Simulation summary

DFT-r2SCAN gives TiW2NbSi4 [Pmm2] (+2% uniaxial strain along [010], other dimensions held) a mean nearest-neighbor separation of 2.614 Å, a minimum distance from W to its nearest neighbors of 2.580 Å and a maximum distance from W to its first-shell neighbors of 3.119 Å.

r²SCAN+D4 gives gallium telluride [P6_3/mmc] (on the lattice of GaSe) a mean density of states in a window of roughly ±0.2 eV centred on E_F of 0.024 states/eV per atom.